Calculated properties

formula & symmetry & case & functional & remark & E$_{form}$ [eV] \\
\hline
YSc$_{4}$ & I4/mmm & neutral vacancy on the yttrium sublattice, 25-atom cell, Y-rich & PBEsol & - & 1.50 \\
Ba$_{2}$CaSnTe$_{4}$ & P2/m & neutral vacancy on the calcium sublattice, 32-atom cell, from the pure elements & SevenNet-0 (machine-learned potential) & - & 3.54 \\
CrRh$_{8}$ & I4/mmm & neutral chromium on the rhodium site (next to 2 Cr and 10 Rh), 27-atom cell, Rh-rich & PET-OMat-S (machine-learned potential) & doubtful: the cells may differ in a second way, such as a distortion that only some of them made, so their differences needn't come from the stated change & 0.30 \\
Li7VN4 & P42/nmc & neutral V-on-Li antisite (next to 4 Li, 4 N and 2 V), 48-atom cell, from the pure elements & PET-OMat-S (machine-learned potential) & - & 1.70 \\
Sr$_{5}$InAl$_{8}$ & R$\bar{3}$m & neutral vacancy on the aluminum sublattice (3-fold site), 28-atom cell, from the pure elements & MACE-MPA-0 (machine-learned potential) & - & 1.04 \\
CoPtNi$_{6}$ & P$\bar{6}$m2 & neutral vacancy on the nickel sublattice (site 1 of 2), 24-atom cell, from the pure elements & PET-OMat-S (machine-learned potential) & - & 1.30 \\
Rb$_{2}$ThAg$_{2}$Se$_{4}$ & C2/m & neutral selenium on the silver site, 27-atom cell, from the pure elements & r2SCAN+D3(BJ)-ATM & - & 1.24 \\
Sr3SbBr3 & Pm-3m & neutral Sb vacancy, 28-atom cell, from the pure elements & AM05 & doubtful: it includes the strain energy of another functional's geometry & 3.77 \\
Sc4GeS2 & P21/m & neutral Sc vacancy (next to 2 Ge, 3 S and 1 Sc), 28-atom cell, from the pure elements & HSE06 & doubtful: it includes the strain energy of another functional's geometry & 2.05 \\
GaBAs$_{2}$ & Fmm2 & neutral interstitial copper, 32-atom cell, from the pure elements & r2SCAN & - & 2.64 \\
YCuSi & Pmmm & neutral interstitial boron, 24-atom cell, from the pure elements & LDA & doubtful: it includes the strain energy of another functional's geometry & 0.92 \\
Ti$_{5}$TaIr$_{2}$ & P$\bar{4}$m2 & neutral iridium on the titanium site (site 1 of 2), 32-atom cell, from the pure elements & MS-PBEl & doubtful: it includes the strain energy of another functional's geometry & -1.11 \\
ordered Sn$_{0.2}$Si$_{0.8}$ & Imma & neutral silicon interstitial, 50-atom cell, Si-rich & HSE06 & doubtful: it includes the strain energy of another functional's geometry & 4.00 \\
Nb8As3P5 & Cmm2 & neutral As vacancy (site 1 of 2), 32-atom cell, from the pure elements & PET-MAD-S 1.6 (machine-learned potential) & - & 3.56 \\
Ca$_{2}$Au$_{4}$Zn$_{3}$Sn & P$\bar{4}$m2 & neutral calcium on the zinc site (5-fold site), 30-atom cell, from the pure elements & r2SCAN & - & 0.59 \\
ordered HgS$_{0.75}$Se$_{0.25}$ & P3m1 & neutral sulfur on the selenium site (site 2 of 2), 48-atom cell, from the pure elements & LDA & doubtful: it includes the strain energy of another functional's geometry & -0.14 \\
Be$_{2}$ZnTe$_{3}$ & Cc & neutral vacancy on the beryllium sublattice (site 2 of 2), 36-atom cell, from the pure elements & PBEsol & doubtful & 2.07 \\
Ba$_{3}$Au$_{4}$Al$_{4}$ & I$\bar{4}$2m & neutral gold interstitial, 33-atom cell, from the pure elements & PBEsol & - & 0.44 \\
Mg$_{3}$CdZn$_{2}$Te$_{6}$ & Cm & neutral vacancy on the magnesium sublattice (site 1 of 3), 36-atom cell, from the pure elements & PBEsol & - & 3.57 \\
tetragonal Tl₂PtCl₅Br & I4mm, no. 107 & neutral missing Br atom (VBr), 36-atom host supercell, chemical potentials taken from the elemental phases & HSE06 & - & 1.22 \\
VFeIrRh & I$\bar{4}$m2 & neutral iron on the rhodium site, 32-atom cell, from the pure elements & PBEsol & doubtful & 0.54 \\
In$_{2}$Ga$_{5}$As$_{6}$Sb & R3m & neutral gallium on the arsenic site (site 4 of 6), 42-atom cell, from the pure elements & r2SCAN & - & 2.09 \\
SrI$_{4}$ & P$\bar{1}$ & neutral vacancy on the strontium sublattice, 30-atom cell, Sr-rich & PBEsol & - & 6.45 \\
BaNi2Cu3 & Cmcm & neutral Ba vacancy, 24-atom cell, from the pure elements & HSE06 & doubtful: it includes the strain energy of another functional's geometry & 2.28 \\
Pt2Zn3Sn2 & P63/mmc & neutral Zn interstitial, 42-atom cell, from the pure elements & r2SCAN & doubtful & 1.33 \\
IrRhPd & P$\bar{3}$m1 & neutral iridium on the palladium site, 54-atom cell, from the pure elements & PBEsol & - & 0.35 \\
BaRhPt$_{2}$Ga$_{4}$ & R$\bar{3}$m & neutral vacancy on the rhodium sublattice, 32-atom cell, from the pure elements & r2SCAN & - & 0.65 \\
CaAlB3O7 & Cmme & neutral B vacancy (site 1 of 2), 48-atom cell, from the pure elements & HSE06 & - & 11.98 \\
GaAl2P2Sb & Imm2 & neutral Sb-on-Ga antisite, 30-atom cell, from the pure elements & LDA & doubtful: it includes the strain energy of another functional's geometry & 1.86 \\
Rb$_{2}$LiRhH$_{6}$ & P$\bar{3}$m1 & neutral vacancy on the rhodium sublattice, 60-atom cell, from the pure elements & HSE06 & doubtful: it includes the strain energy of another functional's geometry & 10.60 \\
Nb2WSi6 & C222 & neutral W vacancy, 36-atom cell, from the pure elements & r2SCAN & - & 3.15 \\
TiSnTaS$_{6}$ & Cm & neutral sulfur interstitial, 27-atom cell, from the pure elements & SevenNet-0 (machine-learned potential) & doubtful: it includes the strain energy of another functional's geometry & 1.66 \\